W substituting for Al at the Σ3 (111)[1-10] symmetric tilt grain boundary in CsCl-type IrAl (one solute atom per 0.62 nm²) was studied in GGA-PBEsol (remark: not checked against measurements), where its min E_seg vs. substitutional solute in bulk IrAl (E_seg < 0: segregation favored) equals -2.77 eV.